DFT results

## HfZr₃S₈ (I-42m)
DFT (PBE) results
V/N: 21 A^3/atom